Li3CuF6 [R3] (on the lattice of Li3AgF6) was studied in r2SCAN meta-GGA (remark: doubtful: the cells may be in different spin or electronic states, so their differences needn't come from the stated change), where its magnetization M equals 0.20 Bohr magnetons per atom.
LiNbIrAl [F-43m] was studied in HSE06 hybrid DFT, where its effective mass of electrons equals 0.28 m_e.
Within DFT (PBEsol), Zn3V2O8 [C2/m] (remark: without LO-TO splitting) is found to have a maximum zone-center phonon frequency (no LO-TO splitting) of 933 1/cm.
WSn2S6 [C2/m] (-1% strain applied along the [010] axis) was studied in r2SCAN+rVV10, where its mean atomic volume equals 22.2 Å³/atom.
CoNi2Ge [P4/mmm] was studied in DFT (PBEsol), where its magnetization M equals 0.25 Bohr magnetons per atom.
BaGd2NiO5 [Immm] was studied in HSE06 hybrid DFT, where its magnetization M equals 1.78 Bohr magnetons per atom.
Within DFT (PBEsol), BaSiP2O8 [C2/m] is found to have a mean atomic volume of 12.4 Å³/atom.
Within PBEsol+DMFT, AlVSe4 [P2/m] (fixed AlTaSe4 cell) is found to have a maximum long-time d-shell magnetic moment in the paramagnetic phase of 0.454 Bohr magnetons, a largest instantaneous d-shell magnetic moment of 1.812 Bohr magnetons and a m*/m_band of 1.345.
Within DFT (PBEsol), HgMg4Se2Te3 [R3m] (+1.6% uniaxial strain along [11-20]) is found to have a calculated minimum direct energy gap of 0.702 eV.
Within MACE-MPA-0 (machine-learned potential), YSc3O6 [R-3] is found to have a mean atomic volume of 13.5 Å³/atom.
Within revTPSS, SnGePb8 [Imm2] is found to have a density of states within about 0.2 eV of the Fermi energy of 0.248 states/eV per atom.
Mg2BeZn2Te5 [I-4m2] (-1.6% strain applied along the [110] axis) was studied in DFT (PBEsol), where its calculated VBM–CBM gap equals 1.78 eV.